Within DFT (LDA), In₄GaAlAs₆ (space group P1) is found to have a theoretical E_gap (HOMO-LUMO) of 0.016 eV.
Within PBE+D3, a neutral In vacancy in In2Ga3Sb5 (space group C2) (30-atom cell) is found to have a theoretical E_gap (HOMO-LUMO) of 0.000 eV.
Within PBE0, C substituting for N (next to 3 Al and 1 Sc) in ScAl2N3 (space group P63mc) (4.17% C) is found to have a theoretical E_gap (HOMO-LUMO) of 2.558 eV, a net spin magnetization integrated over the cell of 1 μ_B and a largest on-site spin moment of 0.352 μ_B.
Neutral v_{Cl} in Cs₂CoNiCl₆ (space group P-3m1) (30-atom supercell) was studied in hybrid DFT (HSE06), where its theoretical E_gap (HOMO-LUMO) equals 1.309 eV, its net spin magnetization integrated over the cell equals 14 μ_B and its largest on-site spin moment equals 2.682 μ_B.
Cl_{Te} (6-fold site) in GeSb₂S₂Te₂ (space group R3m) (25% Cl substitution) was studied in DFT (LDA), where its theoretical E_gap (HOMO-LUMO) equals 0.000 eV.
Within DFT-PBEsol, C_{N} (site 2 of 8) in ordered Sn₀.₅GeSi₁.₅N₄ (space group Pm) (4.17% C substitution) is found to have a theoretical E_gap (HOMO-LUMO) of 0.819 eV.
Pb_{In} (site 4 of 6) in In₆N₅P (space group Cm) (1 in every 18 substituted) was studied in DFT (LDA), where its theoretical E_gap (HOMO-LUMO) equals 0.000 eV.
Cd_{In} in InTaS₂Se₂ (space group Pm) (1 in every 4 substituted) was studied in DFT (LDA), where its theoretical E_gap (HOMO-LUMO) equals 0.000 eV.
Within hybrid DFT (HSE06), Sn₂Pb₃Se₄Te (space group I4mm) (remark: doubtful: the step to a band edge, which was taken from another method's bands, may not hold here) is found to have a theoretical E_gap (HOMO-LUMO) of 0.000 eV.
Neutral Liᵢ in YLuTa₂O₈ (space group P2) (24-atom supercell) was studied in B3LYP, where its theoretical E_gap (HOMO-LUMO) equals 0.000 eV, its net spin magnetization integrated over the cell equals 1 μ_B and its largest on-site spin moment equals 0.516 μ_B.
MoCrS2Se2 (space group P3m1) was studied in r2SCAN+rVV10, where its theoretical E_gap (HOMO-LUMO) equals 0.071 eV.
Within DFT (LDA), As_{Se} in ordered SnS₁.₅Se₀.₅ (space group P3m1) (1 in every 4 substituted) is found to have a theoretical E_gap (HOMO-LUMO) of 0.000 eV.